DFT results

[r2SCAN+rVV10, harmonic] Bi4(P2Se6)3 (P21/c): r2SCAN wavenumber of the lowest Γ-point optical phonon (negative when imaginary) = 16 1/cm, r2SCAN maximum zone-center phonon frequency without the nonanalytic correction = 479 1/cm, lowest cell-doubling phonon frequency (r2SCAN, negative if imaginary) = 10 1/cm, phonon ω_min (r2SCAN, negative if imaginary, else 0) = 0 1/cm, maximum phonon frequency (r2SCAN) = 479 1/cm, mean phonon wavenumber at the r²SCAN level = 174 1/cm
[r2SCAN, harmonic] monoclinic CaTeO3 (P2_1): r2SCAN wavenumber of the lowest Γ-point optical phonon (negative when imaginary) = 48 1/cm, r2SCAN maximum zone-center phonon frequency without the nonanalytic correction = 803 1/cm, lowest cell-doubling phonon frequency (r2SCAN, negative if imaginary) = 23 1/cm, phonon ω_min (r2SCAN, negative if imaginary, else 0) = 0 1/cm, maximum phonon frequency (r2SCAN) = 806 1/cm, mean phonon wavenumber at the r²SCAN level = 320 1/cm
[r2SCAN, harmonic] Ruddlesden-Popper Ba2ZrO4: r2SCAN wavenumber of the lowest Γ-point optical phonon (negative when imaginary) = 82 1/cm, r2SCAN maximum zone-center phonon frequency without the nonanalytic correction = 533 1/cm, lowest cell-doubling phonon frequency (r2SCAN, negative if imaginary) = 46 1/cm, phonon ω_min (r2SCAN, negative if imaginary, else 0) = 0 1/cm, maximum phonon frequency (r2SCAN) = 776 1/cm, mean phonon wavenumber at the r²SCAN level = 252 1/cm
[r2SCAN, harmonic] rhombohedral Sc5Hf3N8 (R-3m), element: N: r2SCAN wavenumber of the lowest Γ-point optical phonon (negative when imaginary) = 131 1/cm, r2SCAN maximum zone-center phonon frequency without the nonanalytic correction = 618 1/cm, lowest cell-doubling phonon frequency (r2SCAN, negative if imaginary) = 98 1/cm, phonon ω_min (r2SCAN, negative if imaginary, else 0) = 0 1/cm, maximum phonon frequency (r2SCAN) = 618 1/cm, mean phonon wavenumber at the r²SCAN level = 366 1/cm
[r2SCAN, harmonic] tetragonal Tl2MgCl4 (I4/mmm), element: Tl: r2SCAN wavenumber of the lowest Γ-point optical phonon (negative when imaginary) = 23 1/cm, r2SCAN maximum zone-center phonon frequency without the nonanalytic correction = 300 1/cm, lowest cell-doubling phonon frequency (r2SCAN, negative if imaginary) = -20 1/cm, phonon ω_min (r2SCAN, negative if imaginary, else 0) = -20 1/cm, maximum phonon frequency (r2SCAN) = 332 1/cm